Calculated properties

According to hybrid DFT (HSE06), a Ni_Sb center in rhombohedral Sb (1 of 32 replaced) has a density of states N(E) averaged over approximately E_F ± 0.4 eV of 0.271 states/eV per atom.
At the DFT (PBEsol) level, a Pb_Ag center in Ag2Mg13 [#2] (1 of 6 replaced) (remark: doubtful: it relaxed to a cell whose proportions differ from the given one's by over 8%) shows a density of states N(E) averaged over approximately E_F ± 0.4 eV of 0.386 states/eV per atom.
According to hybrid DFT (HSE06), Zr substituting for Al in B2 CoAl [Pm-3m] (1 in 16) has a density of states N(E) averaged over approximately E_F ± 0.4 eV of 0.343 states/eV per atom.
At the WC level, a Ni_Pt center (site 1 of 2) in AuPdPt2Ba6 [#146] (1 of 6 replaced) shows a density of states N(E) averaged over approximately E_F ± 0.4 eV of 0.569 states/eV per atom.
At the mBEEF level, a neutral V_Ir center (next to 11 Ir and 1 Mn) in Ir8Mn [#139] (supercell of 27 atoms) shows a density of states N(E) averaged over approximately E_F ± 0.4 eV of 0.968 states/eV per atom, a spin polarization P close to the Fermi level of 0.94 % and a largest atomic spin magnetic moment of 3.349 μ_B.
At the BEEF-vdW level, a Cd_Mg center in Ag5MgCa4 [#123] (1 of 4 replaced) shows a density of states N(E) averaged over approximately E_F ± 0.4 eV of 0.559 states/eV per atom.
According to DFT (PBEsol), Ga4AgBa2Ge3 [#115] has a density of states N(E) averaged over approximately E_F ± 0.4 eV of 0.353 states/eV per atom.
According to DFT (r2SCAN), a Pb_Ta center (site 2 of 5) in NbTa11 [#65] (doped with 3.03% lead) has a density of states N(E) averaged over approximately E_F ± 0.4 eV of 1.109 states/eV per atom.
At the DFT (r2SCAN) level, a neutral V_Ni center in Au7Ni [#225] (supercell of 32 atoms) (remark: doubtful: the average over energy may be far from the value at the Fermi level itself, and can even change the other way) shows a density of states N(E) averaged over approximately E_F ± 0.4 eV of 0.476 states/eV per atom.
At the PBEsol+SOC level, Co3Fe2 [#187] (remark: doubtful) shows a density of states N(E) averaged over approximately E_F ± 0.4 eV of 1.261 states/eV per atom, a largest atomic spin magnetic moment of 1.572 μ_B and a largest magnitude of the atomic orbital moment μ_L of 0.069 μ_B.
At the DFT (PBEsol) level, ZrMn2Pd9 [P4/mmm] shows a density of states N(E) averaged over approximately E_F ± 0.4 eV of 0.742 states/eV per atom, a spin polarization P close to the Fermi level of 12.07 % and a largest atomic spin magnetic moment of 3.875 μ_B.
According to MVS, a neutral H_i center in Cu2Si [#189] (supercell of 27 atoms) has a density of states N(E) averaged over approximately E_F ± 0.4 eV of 0.234 states/eV per atom.
At the HISS level, Al5Co6Ge [#65] shows a density of states N(E) averaged over approximately E_F ± 0.4 eV of 0.314 states/eV per atom, a spin polarization P close to the Fermi level of -16.05 % and a largest atomic spin magnetic moment of 0.994 μ_B.
According to DFT (PBEsol), a Zr_Ti center in IrTiGe [#194] (1 of 12 replaced) has a density of states N(E) averaged over approximately E_F ± 0.4 eV of 0.617 states/eV per atom.
According to vdW-DF3-opt2, Hg substituting for Au (next to 7 Au and 3 In) in Au7In3 [P-3c1] (1 in 42) has a density of states N(E) averaged over approximately E_F ± 0.4 eV of 0.264 states/eV per atom.
At the r²SCAN+SOC level, a Ge_Si center (9-fold site) in Rh6BaSi4 [#187] (1 of 12 replaced) shows a density of states N(E) averaged over approximately E_F ± 0.4 eV of 0.347 states/eV per atom.